DFT results

SrPd2Sb2, (100) film, roughly 14 Å in thickness, outermost Pd sites occupied by Cu by r²SCAN => work function 4.00 eV
ZrS2, I substituting for S in a sheet, 1 in 24 by PBEsol (remark: doubtful) => work function 5.07 eV